First-principles data

r2SCAN+rVV10 gives an I atom (bonded to Ti, and to Ru of the surface) of intact adsorbed TiI4 on bare RuAl (110) substrate (coverage 1.00 per nm²) (remark: partly dissociated, with a bond stretched by over 18%; at best metastable, as a reacted form is lower) a bond length I-Ti of 2.77 Å, a bond length I-Ru (to the surface) of 2.73 Å and a height above the adsorbate-free surface's top heavy atom of 2.9 Å.
r2SCAN+rVV10 predicts that an I atom (bonded to Ti of the surface; one of 2 alike) of reacted SiH2I2 (split into SiH2 (on Si and Ti) and 2 × I (on Ti)) on bare, unpassivated (001) surface of the C54 polymorph of TiSi2 (coverage 0.64 per nm²) (remark: the thin slab distorts; the surface is metastable, as it has a lower form; other products may be lower) has a bond length I-Ti (to the surface) of 2.65 Å and a height above the adsorbate-free surface's top heavy atom of 2.7 Å.